Calculated properties

compound & symmetry & theory & average DOS within approximately ±0.4 eV of the Fermi level [states/eV per atom] & degree of spin polarisation around E$_{F}$ [%] & maximum site-projected spin moment [μB] \\
\hline
Ni$_{2}$BiSbO$_{8}$ & #44 & vdW-DF-C09 & 0.348 & -28.57 & 0.771 \\